Q: What does r2SCAN+D3 give for amorphous arsenic-tellurium-selenium (53 at.% As, 29.6 at.% Te and 17.4 at.% Se) (remark: a learned potential made the glass)?
A: The computed gap without tail states is 1.199 eV.

Task: estimate the r2SCAN+D3 result for amorphous germanium-silicon-selenium-sulfur (38 at.% Ge, 14 at.% Si, 33.1 at.% Se and 14.9 at.% S) (remark: a learned potential made the glass).
Answer: computed gap without tail states 1.597 eV

Task: estimate the HSE06 result for amorphous As47Ga8Si5Se32Te8 (remark: a learned potential made the glass).
Answer: computed gap without tail states 1.898 eV

Q: What does r2SCAN+D3 give for amorphous arsenic-tellurium (27 at.% As and 73 at.% Te) (remark: a learned potential made the glass)?
A: The computed gap without tail states is 0.896 eV.